DFT results

| formula | system | method | volume per cation at the transition state [Å^3] | axial ratio c/a at the transition state | calculated VBM–CBM gap (at the transition state) [eV] |
|---|---|---|---|---|---|
| wurtzite AlN with 16.7% Zn and 16.7% Hf on the cation sublattice | zero external stress, single Al32Zn8Hf8N48 SQS cell, concerted ferroelectric switching via layered hexagonal geometry | r2SCAN+rVV10 | 21.55 | 1.287 | 1.14 |